Calculated properties

When TiO(201)/BaCu₄S₃(011) is calculated with r²SCAN+rVV10 with HSE06 band edges (remark: this method failed a lab check: a barrier's change between two metals on one substrate), the E_c − E_F at the interface is 0.13 eV and the E_F − E_v at the interface is 0.74 eV.